Simulation summary

[rev-vdW-DF2] cyclo[C(CHCH)CHCHCHCH]* + O* → cyclo[C(CCH)CHCHCHCH]* + OH* on Mo(110) (remark: this method missed its lab check): activation energy relative to the separately adsorbed reactants = 1.75 eV
[r2SCAN+rVV10//rev-vdW-DF2] cyclo[CH(O)CH2CH2CHCHCH2CH2CH]* + O* → cyclo[CCH2CH2CH(O)CHCH2CH2CH]* + OH* on Ru(0001) (remark: the same calculation in rev-vdW-DF2 missed its lab check): activation energy relative to the separately adsorbed reactants = 1.31 eV